Formula	Case	Functional	Remark	XPS chemical shift of Zn 2p3/2 from the substrate component [eV]
am-InGaZnO$_{4}$ with a surface OH concentration of 6.9 per nm²	surface Zn atom (bonded to 4 O, and to O of the adsorbate; 2.4 Å below the adsorbate-free surface's top heavy atom) beside the adsorbed product of the step O-AlCl2* + H2O → O-AlCl(OH)* + HCl (earlier: AlCl3 monomer binds at O-H and loses Cl as HCl), surface coverage 0.86 nm⁻²	HSE06 ΔSCF on r2SCAN+rVV10 geometries	its lab check passed, but had no case like this; one small patch, and a learned potential made the glass; the surface is metastable, as it has a lower form; the product may have lower forms	-0.12
(0001) face of wurtzite-structure ZnO after hydroxylation, carrying 5.6 OH bridges per nm²	surface Zn atom (bonded to 4 O; 1.3 Å below the adsorbate-free surface's top heavy atom) beside the adsorbed product of the step OH* + CF3COOH → O2CCF3* + H2O, surface coverage 0.92 nm⁻²	PBEsol ΔSCF on r2SCAN+rVV10 geometries	its lab check passed, but had no case like this; the slab has an unscreened polarization field; the slab's own field lowers the top's lines by roughly 0.2 eV against the substrate's; the product may have lower forms	0.56